DFT results

MgZrPd2 (Fm-3m), (110) surface, 9.2 Å film by GGA-PBEsol => γ_surf 1.48 J m⁻²
W₇Mo₅ (100) surface (C2/m, no. 12), t_film = 13.3 Å by HSE (remark: doubtful: it includes the strain energy of another functional's geometry) => γ_surf 3.53 J m⁻²
Ir₅Rh₄ (010) surface (Immm, no. 71), t_film = 8.1 Å by N12 (remark: doubtful: it includes the strain energy of another functional's geometry) => γ_surf 3.06 J m⁻²
Pt5Ni7 (C2/m), (001) surface, 11.0 Å film by HISS (remark: doubtful: it includes the strain energy of another functional's geometry) => γ_surf 1.89 J m⁻²
K₂Pd₃Te₄ (001) surface (Fmmm, no. 69), t_film = 6.7 Å by HSE => γ_surf 0.06 J m⁻²
RhCo2Ni (P4mm), (110) surface, 7.2 Å film by SevenNet-l3i5 (machine-learned potential) => γ_surf 2.17 J m⁻²
V₁₁Pt (001) surface (Immm, no. 71), t_film = 6.2 Å by HSEsol (remark: doubtful: it includes the strain energy of another functional's geometry) => γ_surf 3.49 J m⁻²
Ca₅Au₄Ge (101) surface (P4/mmm, no. 123), t_film = 10.4 Å by PET-OMAD-S (machine-learned potential) => γ_surf 0.90 J m⁻²
Ta₇Mo (100) surface (I4/mmm, no. 139), t_film = 9.2 Å by HSE (remark: doubtful: it includes the strain energy of another functional's geometry) => γ_surf 2.63 J m⁻²
W2B3 (Imm2), (100) surface, 12.1 Å film by GGA-PBEsol => γ_surf 3.71 J m⁻²
CaLaPd₄Ga₂ (112̄0) surface (P6̄m2, no. 187), t_film = 8.7 Å by GGA-PBEsol => γ_surf 1.18 J m⁻²
ZnIn₂SnSb₄ (100) surface (I4̄2m, no. 121), t_film = 12.8 Å by GGA-PBEsol => γ_surf 0.68 J m⁻²
ZrNb3C2N2 (P4/mmm), (110) surface, 4.5 Å film by r²SCAN => γ_surf 1.52 J m⁻²
AcHO2 (P21/m), (100) surface, 13.0 Å film by r²SCAN => γ_surf 0.55 J m⁻²
KHO (010) surface (P2₁/c, no. 14), t_film = 9.8 Å by DFT-LDA (remark: doubtful: it includes the strain energy of another functional's geometry) => γ_surf 0.50 J m⁻²
Y₃CoTe (010) surface (P2₁/m, no. 11), t_film = 9.7 Å by vdW-DF-cx (remark: doubtful: it includes the strain energy of another functional's geometry) => γ_surf 1.41 J m⁻²
V₉Mo₂ (110) surface (C2/m, no. 12), t_film = 11.9 Å by r²SCAN => γ_surf 2.97 J m⁻²
AgZn₄ (001) surface (C2/m, no. 12), t_film = 16.5 Å by r²SCAN => γ_surf 0.92 J m⁻²
La₂TaN₃O (100) surface (Immm, no. 71), t_film = 7.9 Å by HSE => γ_surf 1.17 J m⁻²
CoPtCu₂ (100) surface (I4/mmm, no. 139), t_film = 7.3 Å by GGA-PBEsol => γ_surf 2.12 J m⁻²
Ti₂Ni₂AlBi (110) surface (I4̄2d, no. 122), t_film = 6.2 Å by DFT-LDA (remark: doubtful: it includes the strain energy of another functional's geometry) => γ_surf 1.97 J m⁻²
Ba₂AlSiP (010) surface (P2₁/m, no. 11), t_film = 13.0 Å by GGA-PBEsol => γ_surf 0.73 J m⁻²
Sc₃Rh₂Al (110) surface (P4/mmm, no. 123), t_film = 9.1 Å by MACE-MPA-0 (machine-learned potential) => γ_surf 1.33 J m⁻²
ScAgGa (P-62m), (10-10) surface, 19.2 Å film by HSE (remark: doubtful: it includes the strain energy of another functional's geometry) => γ_surf 1.40 J m⁻²
TaVSi (100) surface (P4/nmm, no. 129), t_film = 8.8 Å by MS0 (remark: doubtful: it includes the strain energy of another functional's geometry) => γ_surf 2.93 J m⁻²
TiPd (110) surface (P4/mmm, no. 123), t_film = 3.9 Å by SCAN+rVV10 (remark: doubtful: it includes the strain energy of another functional's geometry) => γ_surf 2.17 J m⁻²
SrPtGa (112̄0) surface (P6̄m2, no. 187), t_film = 8.6 Å by PET-OMAD-S (machine-learned potential) => γ_surf 0.86 J m⁻²
Sr₂SnO₄ (110) surface (Cmce, no. 64), t_film = 10.4 Å by rigid-ion Morse (force field) => γ_surf 1.43 J m⁻²
MoCu (110) surface (P4/mmm, no. 123), t_film = 3.6 Å by MS1 => γ_surf 2.10 J m⁻²
Ti₂CrZn (110) surface (P4/mmm, no. 123), t_film = 6.5 Å by PET-OMat-S (machine-learned potential) => γ_surf 2.02 J m⁻²
LaRu2GeSi (I4mm), (100) surface, 8.5 Å film by optPBE-vdW (remark: doubtful: it includes the strain energy of another functional's geometry) => γ_surf 1.90 J m⁻²
Pd₃CuZn (001) surface (Cmcm, no. 63), t_film = 8.1 Å by HSE (remark: doubtful: it includes the strain energy of another functional's geometry) => γ_surf 1.40 J m⁻²